DFT results

Q: What does GGA-PBEsol give for the point defect W<sub>V</sub> in L10 RhV (site fraction 1/16)?
A: The energy of substitution is 0.43 eV.

Task: estimate the PET-MAD-S 1.6 (machine-learned potential) result for the point defect W<sub>Hf</sub> (3-fold site) in Hf<sub>3</sub>Sc<sub>2</sub>N<sub>4</sub> (P-3m1, no. 164) (site fraction 1/12).
Answer: energy of substitution 1.72 eV

Q: What does HSE give for the point defect Pd<sub>Cu</sub> in ZnCuPt<sub>2</sub> (P4/mmm, no. 123) (site fraction 1/8)?
A: The energy of substitution is 0.50 eV.

Task: estimate the SevenNet-0+D3(BJ) (machine-learned potential) result for Cl substituting for I in CsH2I (Pmmn) (1 in 8) (remark: doubtful: it relaxed to a cell whose proportions differ from the given one's by over 8%).
Answer: energy of substitution -0.53 eV

Task: estimate the DFT-LDA result for the point defect Pb<sub>Si</sub> in FeSi-type TcSi (site fraction 1/16) (remark: doubtful: it includes the strain energy of another functional's geometry).
Answer: energy of substitution 3.91 eV

Task: estimate the r²SCAN result for the point defect Cd<sub>Al</sub> (site 3 of 3) in Al<sub>2</sub>InAg<sub>3</sub>Se<sub>6</sub> (I-4, no. 82) (site fraction 1/4).
Answer: energy of substitution 1.82 eV

Task: estimate the GGA-PBEsol result for Au substituting for Cu in Ir4CuAl5 (P4/mmm) (1 in 4).
Answer: energy of substitution 0.06 eV

Task: estimate the GGA-PBEsol result for the point defect Sn<sub>Al</sub> in Al<sub>2</sub>NiPtCo<sub>4</sub> (C2/m, no. 12) (site fraction 1/8).
Answer: energy of substitution 1.21 eV